First-principles data

| compound | symmetry | system | theory | remark | result |
|---|---|---|---|---|---|
| Ga₂CuTi | Cmcm | - | DFT-HSE06 | - | V/N 14.9 Å³ per atom |
| beta-MnNi | - | +1% uniaxial strain parallel to [001] | PBEsol+SOC | - | density of electronic states g(E) within roughly 0.2 eV on either side of the Fermi level 0.761 states/eV per atom; max. atomic spin moment ms 3.418 μB; magnitude of the largest atomic orbital magnetic moment 0.048 μB |
| ordered Mg₀.₅Zn₀.₅S | Pmc2₁ | -2.4% uniaxial strain parallel to [010] | PET-OMAD-S+D3(BJ) (machine-learned potential) | - | strain energy 2.309 meV/atom; uniaxial tensile stress (negative in compression) -1.475 GPa |
| cuprokalininite (Cr₂CuS₄) | - | initial space group Fd-3m | DFT-PBEsol | doubtful: differences from other cells or methods may come from unequal k-meshes, smearings or other settings | electron spin polarization in an energy window around EF 80.12 % |